First-principles data

ωB97M-V//r²SCAN+rVV10 gives the reaction Zr* + 4 F* + SiCl4(g) → Zr vacancy + ZrF3Cl(g) + SiFCl3(g) at a top Zr atom (originally bonded to already come out onto the surface, 6.4 Å from its site, and has 6 F) on fluorinated (-111) facet of m-ZrO2 carrying 18.0 F per square nanometre (with surface reconstruction, 1.33 nm² surface cell) (remark: r2SCAN+rVV10 missed its lab check on which materials etch; the surface has many rebuilt forms, and lower ones may exist; the surface is metastable, as it has a lower form) an overall reaction energy per removed atom of 2.23 eV.
hybrid DFT (HSE06) predicts that silicon-doped Pca2_1 ZrO2 (6.25% of cation sites) with the dopants filling neighbouring cation planes perpendicular to the polar c axis successively (zero stress, Zr30Si2O64 supercell, single domain, axis 1 ∥ long axis, axis 3 ∥ P (fluorite reference)) (remark: not checked against measurements) has a 33 component of the piezoelectric stress tensor e of -1.47 C/m2, a 31 component of the piezoelectric stress tensor e of -2.14 C/m2, a 32 component of the piezoelectric stress tensor e of -1.95 C/m2, a 15 component of the piezoelectric stress tensor e of -0.39 C/m2 and a 24 component of the piezoelectric stress tensor e of 0.58 C/m2.
DFT-PBEsol predicts that scandium trialuminide (Al3Sc) [Pm-3m] (L1_2 phase, under uniaxial tensile stress along [110]) has a σ_true at 15% tensile strain of 10.1 GPa, a σ_true at 17.5% tensile strain of 10.3 GPa, a σ_true at 18.8% tensile strain of 10.3 GPa and a σ_true at 20% tensile strain of 9.71 GPa.
PBE0-D3(BJ)//ωB97X-D3(BJ) gives the gas-phase ion-pair formation e⁻ + RhCp(C2H4) → Rh(C2H4)⁺ + Cp⁻ + e⁻ (remark: not checked against measurements) a reaction threshold energy from thermochemistry at 0 K of 8.50 eV.
DFT (r2SCAN) predicts that an N dangling bond (back-bonded to two Si) near the SiO2/Si3N4 interface (4.9 Å into the amorphous Si3N4 from interface 1, total charge 0, reaction: N-H → bare N + H on a nearby anion) (remark: one path at one site in one model; only H's modes are counted; not checked against measurements) has a vibrational zero-point term in the forward activation barrier for ¹H of -0.129 eV, a zero-point vibrational energy (ZPVE) correction to the forward barrier height, deuterium case of -0.091 eV, a zero-point correction to the reverse barrier with hydrogen of -0.143 eV, a zero-point correction to the reverse barrier with deuterium of -0.101 eV, a zero-point energy correction to the reaction energy, with hydrogen of 0.014 eV and a ZPE correction to the reaction energy (D) of 0.010 eV.
B2GP-PLYP-D3(BJ)//ωB97X-D3(BJ) predicts that the gas-phase dissociative electron attachment e⁻ + Zr(allyl)Cl3 → Zr(allyl)Cl2⁻ + Cl (remark: not checked against measurements) has a reaction threshold energy from thermochemistry at 0 K of 3.10 eV.
HSE06 (partly with r²SCAN force constants) + T-matrix and Boltzmann transport gives the point defect Al_B in zinc-blende boron nitride (neutral charge state, defect density 1×10²⁰ cm⁻³) (remark: the same calculation in r2SCAN missed its lab check) a lattice contribution to thermal conductivity at 300 K including boundary scattering with L_b = 20 nm of 58.4 W/mK, a lattice contribution to thermal conductivity at 300 K including boundary scattering with L_b = 100 nm of 146 W/mK and a lattice contribution to thermal conductivity at 300 K including boundary scattering with L_b = 1000 nm of 284 W/mK.
DFT-PBEsol predicts that the open [11-2] step on the (111) surface of rhodium metal (Rh) [Fm-3m] (no reconstruction, monolayer-high, from the (465) vicinal surface with 13.3 Å wide terraces) (remark: such dipoles came out smaller than the few measured ones) has a step dipole moment per repeat unit (positive when it reduces the work function) of 0.369 D.
HSE06//r²SCAN+rVV10 gives the reaction O(surface) + 2 HF(g) → 2 F(surface) + H2O(g) on fluorinated bixbyite In2O3(111) at 3.4 bridging F per square nanometre, following replacement of 1.7 O per square nanometre by 2 F apiece (1.78 nm² surface cell) (remark: not checked against measurements) an average reaction energy from zero to this coverage of -1.22 eV and a coverage-averaged reaction energy, 1.1 nm⁻² → this coverage of -1.29 eV.
LAK on r²SCAN geometries gives an O atom (bonded to 4 In; 2.61 Å from the defect) at an O vacancy holding two H (charge 0; as two H on metals; the missing O was bonded to 3 In and 1 Zn; nearest metals In at 2.0 Å, In at 2.2 Å, In at 2.3 Å, Zn at 3.1 Å and Ga at 3.6 Å) in amorphous InGaZnO_x (In/Ga/Zn molar ratio 2/1/1) (remark: such values missed their lab check; a learned potential made the glass; the sign means little, as η is near 1) a ¹⁷O C_Q of 3.32 MHz.
PBE0-D3(BJ)//ωB97X-D3(BJ) gives the gas-phase ligand exchange Ru(EtCp)2 + AlH3 → RuH(EtCp) + AlH2(EtCp) (remark: not checked against measurements) a ΔH_rxn at 298 K of 271.4 kJ/mol.
r²SCAN+rVV10 gives the reaction O-H* + Ru(tmm)(CO)3 → O-Ru(CO)3(tmm·H)* (Ru(tmm)(CO)3 = tricarbonyl(trimethylenemethane)ruthenium) at a full inhibitor layer of ethanol (bound by EtOH + OH* → C2H5O* + H2O; 5.4 per nm²), less one molecule per cell, on a-Al2O3 with a surface OH coverage of 7.2 per nm² (1.11 nm² supercell) (remark: one patch of a glass that a learned potential made; the slab has a lower form) an interatomic distance between the reacting hydrogen and carbon atoms at the transition state of 1.37 Å, an interatomic distance between the reacting ruthenium and oxygen atoms at the transition state of 2.14 Å, an interatomic distance between the reacting oxygen and hydrogen atoms at the transition state of 1.21 Å and an interatomic distance between the reacting ruthenium and carbon atoms at the transition state of 3.29 Å.